Simulation summary

| Formula | Case | Functional | Remark | Infrared intensity (per cell, field normal to the surface) [km/mol] |
|---|---|---|---|---|
| low-cristobalite SiO2(101) (single-silanol coverage: 4.9 nm⁻²) | band of the bend of OH bonded to Si (mixed with the Si-O stretch of OH bonded to Si; motion of the slab's own bonds; the higher in wavenumber of 2 such; 2 modes per cell) at the reacting site before the step O-SiMe3* + AlMe3 → O-AlMe2* + SiMe4 (earlier: SiMe3(NMe2) binds at O-H and loses NMe2 as HNMe2), in-plane cell area of 1.6 nm² | DFT-PBEsol | not checked against measurements | 11 |